DFT results

| crystal | symmetry | system | functional | remark | d$_{min}$(He-Al) [Å] | d$_{min}$(He-Ir) [Å] | off-centre distance of helium from the closest ideal iridium site (vacated) [Å] |
|---|---|---|---|---|---|---|---|
| IrAl | Pm$\bar{3}$m | He bound to the Ir vacancy, 8 Al and 6 Ir around the helium atom | r2SCAN | the real crystal is probably full of vacancies, unlike this ideal one | 2.49 | 3.02 | 0.00 |